| Compound | Space group | Case | Functional | Remark | Surface formation energy [J/m²] |
|---|---|---|---|---|---|
| hexagonal TaW2N3 (tantalum tungsten nitride) | P-62m | (10-10) face, t_film = 4.3 Å | PBE | doubtful: it includes the strain energy of another functional's geometry | 2.3 |
| cubic EuS (europium sulfide) | Fm-3m | (0 0 1) face, t_film = 11.4 Å | PBE | doubtful: it includes the strain energy of another functional's geometry | 0.3 |
| tetragonal CoNiSi2 (cobalt nickel silicide) | P4/mmm | (1 1 0) face, t_film = 11.8 Å | r2SCAN+rVV10 | doubtful: it includes the strain energy of another functional's geometry | 1.2 |
| cuprite (Cu2O) | - | (1 1 1) face, t_film = 12.2 Å | rigid-ion Morse (force field) | - | 0.7 |
| Y4AgHg2In | R-3m | (11-20) surface, 10.3 Å film | r2SCAN | - | 1.0 |
| ThB12 | Fm-3m | (001) surface, 7.6 Å film | SevenNet-0 (machine-learned potential) | - | 1.9 |
| rhombohedral BiAs (bismuth arsenide) | R3m | (11-20) face, t_film = 12.6 Å | PBE | doubtful: it includes the strain energy of another functional's geometry | 0.4 |
| orthorhombic intermetallic TiMoCo(0 1 0) slab | Ima2 | t_film = 11.7 Å | LDA | doubtful: it includes the strain energy of another functional's geometry | 3.2 |